DFT results

Within DFT (LDA), a P-on-S substitution (next to 3 Sn) in TiSnS2Te2 in P3m1 (1 in 8) is found to have an electronic DOS in a window of about ±0.4 eV centered on the Fermi energy of 0.395 states/eV per atom.